Calculations on H2O adsorbed on α-quartz SiO2(10-10) with 7.6 vicinal silanols per nm² (coverage 0.76 per nm², intact) with r2SCAN+rVV10 yield a d_min(H···O) for O-H···O hydrogen bonds donated by the surface of 1.57 Å and a largest Δr(O–H) upon adsorption of 0.018 Å.